DFT results

compound  space group  system  theory  D(E) averaged from about 0.4 eV below to about 0.4 eV above E$_F$ [states/eV per atom]
Ta$_5$NbC$_6$  P$\bar{3}$m1  neutral Ta vacancy (V$_{Ta}$) (site 2 of 3), supercell size: 48 atoms  r²SCAN  0.288